compound  symmetry  method  mean interband ε2 from 800 to 2500 nm
tantalum germanide Ta2Ge  I4/mcm  r2SCAN  32
zinc platinum selenide ZnPt2Se3  P-3m1  r2SCAN  27